Compound & Space group & Case & Functional & Remark & Formation energy E$_{f}$ [eV] \\
\hline
MoRu2Ni & P4/mmm & neutral Mo-on-Ni antisite, 32-atom cell, from the pure elements & MACE-MPA-0 (machine-learned potential) & - & 0.74 \\
InCrGaF6 & C2 & neutral Ga interstitial, 27-atom cell, from the pure elements & r²SCAN+rVV10 & doubtful: it includes the strain energy of another functional's geometry & 1.14 \\
CaScAu4Al2 & R-3m & neutral Au vacancy (10-fold site), 32-atom cell, from the pure elements & MACE-MPA-0 (machine-learned potential) & - & 0.88 \\
Cd$_{4}$HgSSe$_{4}$ & #44 & neutral native selenium interstitial, 30-atom cell, from the pure elements & TM & doubtful: it includes the strain energy of another functional's geometry & 1.00 \\
In6NP4As & P3m1 & neutral In-on-P antisite (site 4 of 4), 36-atom cell, from the pure elements & r²SCAN+D3(BJ)-ATM & - & 2.73 \\
TaVN & P3m1 & neutral N interstitial, 27-atom cell, from the pure elements & OFR2 & doubtful: it includes the strain energy of another functional's geometry & -1.16 \\
ZrTi$_{2}$N$_{3}$ & #164 & neutral hydrogen interstitial, 48-atom cell, from the pure elements & r²SCAN+rVV10 & - & 1.79 \\
W$_{3}$Mo$_{13}$ & #38 & neutral molybdenum on the tungsten site (next to 7 Mo and 1 W), 32-atom cell, Mo-rich & DFT (LDA) & doubtful: it includes the strain energy of another functional's geometry & 0.07 \\
Sr$_{3}$MgP & #221 & neutral strontium vacancy defect, 40-atom cell, from the pure elements & DFT-HSE06 & doubtful: it includes the strain energy of another functional's geometry & 2.19 \\
Mg$_{14}$NbBi & #187 & neutral magnesium vacancy defect (next to 10 Mg and 2 Nb), 48-atom cell, from the pure elements & DFT-PBEsol & - & 1.33 \\
Sc$_{4}$Ir$_{3}$Ag & #123 & neutral silver vacancy defect, 32-atom cell, from the pure elements & OFR2 & doubtful: it includes the strain energy of another functional's geometry & 1.19 \\
Sr$_{2}$Ag$_{4}$SnGe$_{3}$ & #115 & neutral germanium vacancy defect (5-fold site), 30-atom cell, from the pure elements & DFT-HSE06 & doubtful: it includes the strain energy of another functional's geometry & 0.91 \\
ScIrCoB2 & I-4m2 & neutral Co vacancy, 25-atom cell, from the pure elements & MACE-MPA-0 (machine-learned potential) & - & 1.52 \\
Rb$_{4}$KI$_{5}$ & #71 & neutral native potassium interstitial, 30-atom cell, from the pure elements & DFT-HSE06 & doubtful: it includes the strain energy of another functional's geometry & 1.93 \\
HfTi$_{2}$VO$_{8}$ & #8 & neutral oxygen vacancy defect (site 3 of 8), 36-atom cell, from the pure elements & SOGGA11 & doubtful: it includes the strain energy of another functional's geometry & 4.17 \\
CsRbHgF6 & P3m1, no. 156 & V_F^{0} center (3-fold site), 27-atom host supercell, chemical potentials taken from the elemental phases & DFT-HSE06 & doubtful: it includes the strain energy of another functional's geometry & -1.27 \\